Simulation summary

compound; symmetry; functional; result
ScCu₃Si₂; Immm, orthorhombic; DFT-r2SCAN; "electrons per atom (filled shells, Sc 3d) 2.0; band centre from the Fermi level (filled shells, Sc 3d) -2.39 eV; electrons per atom (filled shells, Cu 3d) 9.7; band centre from the Fermi level (filled shells, Cu 3d) -3.55 eV; electrons per atom (filled shells, Si 3p) 3.4; band centre from the Fermi level (filled shells, Si 3p) -3.57 eV"
V₁₃Mn₃; Amm2, orthorhombic; DFT-r2SCAN; largest spin moment within a sphere 2.07 μB
Sc2PtZn; Fm-3m; DFT-r2SCAN; "mean Bader charge (Sc) 1.59 e; mean Bader charge (Pt) -2.38 e; mean Bader charge (Zn) -0.80 e"
BaSrCuGe₂Si; Fmmm, orthorhombic; DFT-r2SCAN; "plasma frequency 1.17 eV; rms Fermi velocity 2.99 ×10⁵ m/s; resistivity times mean free path 115 ×10⁻¹⁶ Ω m²; lowest plasma frequency 0.98 eV; highest plasma frequency 1.42 eV; resistivity times mean free path along best axis 83.5 ×10⁻¹⁶ Ω m²"